Simulation summary

A lanthanum atom occupying a strontium lattice site in Sr2Au4Ge3Sb (C222, No. 21) (1 in 6) was studied in LDA, where its near-Fermi-level density of states (DOS, window half-width ≈ 0.4 eV) equals 0.381 states/eV per atom.
Within PBEsol, TiC (P63/mmc) is found to have a near-Fermi-level density of states (DOS, window half-width ≈ 0.4 eV) of 0.254 states/eV per atom.
Ni substituting for Co in NpCo2 (Fd-3m) (1 in 16) was studied in BEEF-vdW (remark: doubtful), where its near-Fermi-level density of states (DOS, window half-width ≈ 0.4 eV) equals 2.035 states/eV per atom, its spin polarization near EF equals 60.11 %, its total spin magnetic moment of the cell equals 19.08 μ_B and its maximum site-projected spin moment equals 3.272 μ_B.
Within mTASK, 3R-LiTiS2 (R-3m) is found to have a near-Fermi-level density of states (DOS, window half-width ≈ 0.4 eV) of 0.481 states/eV per atom.
A neutral cobalt-on-selenium antisite defect in Ti6CoSe2 (P31m, No. 157) (27-atom cell) was studied in PBEsol, where its near-Fermi-level density of states (DOS, window half-width ≈ 0.4 eV) equals 0.984 states/eV per atom.
A gallium atom occupying an indium lattice site (next to 3 Pd, 2 Pt and 6 Ti) in Ti2PtPdIn2 (P-6m2, No. 187) (1 in 12) was studied in PBEsol, where its near-Fermi-level density of states (DOS, window half-width ≈ 0.4 eV) equals 0.725 states/eV per atom.
Within PBEsol, a nickel atom occupying a palladium lattice site (14-fold site) in MgYPd5P2 (P4/mmm, No. 123) (1 in 20) is found to have a near-Fermi-level density of states (DOS, window half-width ≈ 0.4 eV) of 0.289 states/eV per atom.
Within PBEsol, a neutral Ba vacancy (next to 4 Ga and 8 Pt) in Ba2Pt3Ga (Pmm2) (24-atom cell) is found to have a near-Fermi-level density of states (DOS, window half-width ≈ 0.4 eV) of 0.511 states/eV per atom.
Within r2SCAN, La2AuCu2 (P4/mbm) is found to have a near-Fermi-level density of states (DOS, window half-width ≈ 0.4 eV) of 0.722 states/eV per atom.
A neutral sulfur vacancy defect in Hf6NS (P-31c, No. 163) (32-atom cell) was studied in r2SCAN, where its near-Fermi-level density of states (DOS, window half-width ≈ 0.4 eV) equals 0.531 states/eV per atom.
Within HSE06, an yttrium atom occupying a scandium lattice site (5-fold site) in Sc8Ru2Al (Cm, No. 8) (1 in 24) is found to have a near-Fermi-level density of states (DOS, window half-width ≈ 0.4 eV) of 0.525 states/eV per atom.
Within PBEsol, a sulfur atom occupying a carbon lattice site (site 3 of 3) in Ti8C5 (R-3m, No. 166) (1 in 10) (remark: doubtful: the average over energy may be far from the value at the Fermi level itself, and can even change the other way) is found to have a near-Fermi-level density of states (DOS, window half-width ≈ 0.4 eV) of 0.500 states/eV per atom.
La3Co3Bi (P63/m) was studied in HSE06, where its near-Fermi-level density of states (DOS, window half-width ≈ 0.4 eV) equals 0.438 states/eV per atom, its spin polarization near EF equals -24.63 % and its maximum site-projected spin moment equals 1.952 μ_B.
Ta2V3Sn (P63/mmc, No. 194) was studied in rev-vdW-DF2, where its near-Fermi-level density of states (DOS, window half-width ≈ 0.4 eV) equals 1.130 states/eV per atom.
Within r²SCAN+D3(BJ), Sc5Ge3 (P63/mcm, No. 193) is found to have a near-Fermi-level density of states (DOS, window half-width ≈ 0.4 eV) of 0.565 states/eV per atom.
Within r²SCAN+D3(BJ)-ATM+SOC, PtAg3 (P-6m2, No. 187) is found to have a near-Fermi-level density of states (DOS, window half-width ≈ 0.4 eV) of 0.335 states/eV per atom.
A rhodium atom occupying a niobium lattice site in CuAu-type NbIr (6.25% Rh) was studied in r²SCAN+SOC, where its near-Fermi-level density of states (DOS, window half-width ≈ 0.4 eV) equals 0.732 states/eV per atom.
Within r2SCAN, Mg substituting for V in ZnV2O4 (I41/amd) (1 in 8) is found to have a near-Fermi-level density of states (DOS, window half-width ≈ 0.4 eV) of 0.395 states/eV per atom, a spin polarization near EF of 1.24 %, a total spin magnetic moment of the cell of 1.547 μ_B and a maximum site-projected spin moment of 1.671 μ_B.
VPt9Pd2 (P4/mmm, No. 123) was studied in r2SCAN, where its near-Fermi-level density of states (DOS, window half-width ≈ 0.4 eV) equals 1.254 states/eV per atom.
Within HSE06, BaNi3 (P63/mmc, No. 194) is found to have a near-Fermi-level density of states (DOS, window half-width ≈ 0.4 eV) of 0.519 states/eV per atom.
Within r2SCAN, a boron atom occupying a carbon lattice site (3-fold site) in Y2Cr2C3 (C2/m, No. 12) (1 in 12) is found to have a near-Fermi-level density of states (DOS, window half-width ≈ 0.4 eV) of 0.577 states/eV per atom.
Mg3HfZr12 (P4/mmm, No. 123) was studied in SG4, where its near-Fermi-level density of states (DOS, window half-width ≈ 0.4 eV) equals 1.140 states/eV per atom.
Within LDA, a cadmium atom occupying a copper lattice site (site 1 of 2) in Cu3BiSe4 (Pmn21, No. 31) (1 in 12) is found to have a near-Fermi-level density of states (DOS, window half-width ≈ 0.4 eV) of 0.601 states/eV per atom.
Within PBEsol, a selenium atom occupying a boron lattice site in WB (C2/c, No. 15) (1 in 14) is found to have a near-Fermi-level density of states (DOS, window half-width ≈ 0.4 eV) of 0.384 states/eV per atom.
Within HSE06, AuCu6Sn5 (Pm, No. 6) is found to have a near-Fermi-level density of states (DOS, window half-width ≈ 0.4 eV) of 0.309 states/eV per atom.
A tantalum atom occupying a hafnium lattice site in HfNbAu (P4/nmm, No. 129) (1 in 8) was studied in WC, where its near-Fermi-level density of states (DOS, window half-width ≈ 0.4 eV) equals 0.784 states/eV per atom.
Within HLE17, a neutral aluminum vacancy defect in AlSnS2 (R-3m, No. 166) (28-atom cell) (remark: doubtful: the average over energy may be far from the value at the Fermi level itself, and can even change the other way) is found to have a near-Fermi-level density of states (DOS, window half-width ≈ 0.4 eV) of 0.056 states/eV per atom.
Within PBEsol, a neutral antimony vacancy defect in Au5AgSb (P4/mmm, No. 123) (28-atom cell) is found to have a near-Fermi-level density of states (DOS, window half-width ≈ 0.4 eV) of 0.365 states/eV per atom.
Within PBEsol, a neutral manganese-on-zirconium antisite defect (13-fold site) in Zr3Mn2Au (P4/mmm, No. 123) (24-atom cell) is found to have a near-Fermi-level density of states (DOS, window half-width ≈ 0.4 eV) of 0.920 states/eV per atom, a spin polarization near EF of 7.31 %, a total spin magnetic moment of the cell of 3.008 μ_B and a maximum site-projected spin moment of 3.348 μ_B.
Y4Ga2Sn3Ge (Cm, No. 8) was studied in HSE06, where its near-Fermi-level density of states (DOS, window half-width ≈ 0.4 eV) equals 0.411 states/eV per atom and its Y2GaGe2–Y2GaSn2 mixing energy (Immm endmembers as reference) equals 17.92 meV/atom.
Within PBEsol, a neutral gold-on-gallium antisite defect in Au3GaAl2 (P21/m, No. 11) (24-atom cell) is found to have a near-Fermi-level density of states (DOS, window half-width ≈ 0.4 eV) of 0.284 states/eV per atom.
A neutral yttrium-on-silver antisite defect (site 1 of 3) in YAg9Bi2 (C2/m, No. 12) (36-atom cell) was studied in r2SCAN, where its near-Fermi-level density of states (DOS, window half-width ≈ 0.4 eV) equals 0.422 states/eV per atom.